DFT results

Within BEEF-vdW on rev-vdW-DF2 geometries, an ordered monolayer of the alkyne C6H10 (R-C≡CH → RCC* + ½ H2, R = butyl) on pristine Cu(111) (packing density 5.21 molecules/nm², 2 per supercell) (remark: this kind of calculation missed its lab check; such changes were mostly too negative) is found to have a work function shift ΔΦ on coating of -1.87 eV.
Within optB88-vdW on rev-vdW-DF2 geometries, an ordered monolayer of the phosphonic acid C11H25O3P (R-PO(OH)2 → RPO3H* + ½ H2, R = undecyl) on pristine Mo(110) (packing density 4.09 molecules/nm², 2 per supercell) (remark: this kind of calculation missed its lab check; such changes were mostly too negative; noisy by about 0.05 eV) is found to have a work function shift ΔΦ on coating of -2.34 eV.